Calculated properties

compound, space group, case, functional, remark, result
Y2PdAs2, P6_3mc, -, r2SCAN meta-GGA, -, density of states within about 0.2 eV of the Fermi level 0.154 states/eV per atom
D03 triiron aluminide, -, "substitutional Co impurity at the Fe site (next to 8 Fe), 1 out of 24", r2SCAN+rVV10, doubtful: it includes the strain energy of another functional's geometry, substitution energy -0.15 eV
CsAlCl4 (caesium tetrachloroaluminate), Pnma, "(100) surface, film thickness 11.6 Å", TASK, -, ionization potential 7.79 eV
AuAl8, I4/mmm, "(100) surface, 8.5 Å film", WC, doubtful: it includes the strain energy of another functional's geometry, surface energy 1.12 J/m²
Sr4IrO6, R-3c, "substitutional Cd impurity at the Ir site, 1 out of 4", r2SCAN meta-GGA, -, net spin moment of the cell 5 μB; largest spin moment on one atom 0.839 μB
fluorite-type PtIn2, -, "substitutional Ge impurity at the In site, 1 out of 16", r2SCAN meta-GGA, -, lattice constant a 6.380 Å; mean distance from the doped site to its 4 nearest neighbours 2.651 Å; change in volume per atom -1.122 %
Hf2ZrTiSe8, P3m1, -, r2SCAN+D3(BJ), -, lattice constant a 3.715 Å; lattice constant c 24.57 Å
NiAs-type baria, -, "substitutional Lu impurity at the Ba site, 1 out of 18", HSE06+SOC, -, largest spin moment on one atom 0.026 μB
TiFeNiAl, F-43m, -, MS-PBEl, -, density of states within about 0.4 eV of the Fermi level 0.426 states/eV per atom; spin polarisation near the Fermi level 67.23 %; largest spin moment on one atom 0.968 μB
IrAl3, Cmcm, "(001) surface, film thickness 4.2 Å", MS-B86bl, -, density of states within about 0.2 eV of the Fermi level 0.609 states/eV per atom
Sc2IrAl, P4/mmm, "(110) surface, film thickness 7.0 Å", r2SCAN meta-GGA, -, work function 4.08 eV
Heusler MgNi2Sb, -, "(110) surface, film thickness 10.8 Å", r2SCAN meta-GGA, -, density of states within about 0.2 eV of the Fermi level 0.522 states/eV per atom
FePt4Zn, P4/mmm, "(110) surface, 5.8 Å film", HSE03, -, work function 5.11 eV
In2SnTeO8, Cmmm, -, r2SCAN meta-GGA, -, formation energy -1.60 eV per atom
AgHS, Aem2, -, HISS, -, theoretical band gap 3.34 eV
Nb2WTiO8, Cmmm, "(100) surface, film thickness 10.2 Å", HSE06 hybrid DFT, doubtful: it includes the strain energy of another functional's geometry, surface energy 0.96 J/m²